First-principles data

r2SCAN with HSE06 band edges gives Sn substituting for P in ordered Ga0.75Al0.25P [No. 215] (an ordered alloy, in the growth that favours it most, with chemical potentials relative to the elements of 0 eV for Sn and -1.05 eV for P) (remark: an unsure finite-size correction; not checked against measurements) a defect formation energy ΔHD,q (q = +3, EF = EV) of 2.09 eV.